Simulation summary

Hf2Ni2Si3 (Cmcm) was studied in isotropic Eliashberg theory in r2SCAN, where its isotropic Eliashberg Tc equals 0.0 K.

orthorhombic GeS2 was studied in HSE06+D3, where its calculated min. direct gap equals 3.63 eV, its calculated band gap in the presence of spin-orbit coupling equals 3.56 eV, its mass density equals 3.09 g/cc and its formation energy with respect to competing phases equals 12 meV atom⁻¹. Experiment gives it a density of 2.94 g/cm³ (orthorhombic, single crystal). Experiment gives GeS2 (phase not stated) a band gap of 3.4 eV.

Within DFT (r2SCAN), the (0001) surface of rhombohedral Sc8ZrN6 (R-3) is found to have a surface formation energy of 1.58 J m⁻².

Within r2SCAN+rVV10, Sc4Sb3Te (Cmmm) is found to have a ΔEf of -1.20 eV/atom.

The (10-10) surface of Ti2InN MAX phase was studied in DFT (r2SCAN), where its surface formation energy equals 1.49 J m⁻².

Within r2SCAN+rVV10, hexagonal Zr6CuBi2 (P-62m) is found to have a mass density of 8.53 g/cc, a formation energy with respect to competing phases of -32 meV atom⁻¹, a cohesive energy of 5.37 eV/atom and a total density of states (TDOS) at EF of 0.76 per eV per atom.

Within r2SCAN+U+rVV10, the (11-20) surface of trigonal TlMn2Cl6 (P-31m) is found to have a surface formation energy of 0.35 J m⁻².

orthorhombic RbSm2CuS4 (Cmcm) (wavelength: 225) was studied in HSE06 with independent particles, where its HSE06 absorption coefficient at 225 nm equals 60.19 per μm and its HSE06 high-frequency dielectric constant in the independent-particle approximation equals 5.37.

Within r2SCAN+U+V (U and V by linear response), KFeF4 (Cmcm) (element: Fe) is found to have a maximum atomic moment m_max within r²SCAN+U+V of 4.02 Bohr magnetons.

Within Meep, on r2SCAN+rVV10, monoclinic AuIrTe4 (P2/m) is found to have a 248 nm extinction ratio as a wire-grid polarizer of 25.8 dB and a wire-grid transmission for the passed polarisation at 248 nm of 46 %.

BaY2ZnO5 (Pnma) was studied in HSE06 with spin-orbit coupling where it matters, at 300 K, where its m*_DOS,e (HSE06) equals 1.17 mₑ.

Within DFT (r2SCAN), orthorhombic LaMn6Ge6 (Cmmm) is found to have a mass density of 6.95 g/cc, a formation energy with respect to competing phases of 102 meV atom⁻¹, a cohesive energy of 3.83 eV/atom and a total density of states (TDOS) at EF of 0.35 per eV per atom.

Within r2SCAN+U, rutile-type MnF2 is found to have a largest site-resolved magnetic moment of 4.26 Bohr magnetons, a spontaneous magnetization of 0.00 T and an energy gain of the FM state over the most stable alternative spin configuration of -18 meV per magnetic atom. In the lab, it shows an ordered moment of 5 μB (rutile, for Mn).

Within isotropic Eliashberg theory in r2SCAN, tetragonal Nb3Au2 (I4/mmm) is found to have a superconducting critical temperature Tc (isotropic Migdal–Eliashberg, r2SCAN) of 1.1 K.

Within r2SCAN+rVV10, CaRhBi (Pnma) is found to have a modulus of elasticity in shear of 28 GPa and a Young's modulus E of 75 GPa.

monoclinic Ag2HgGeTeSe3 (Cm) was studied in r2SCAN+rVV10, where its modulus of elasticity in shear equals 13 GPa and its Young's modulus E equals 34 GPa.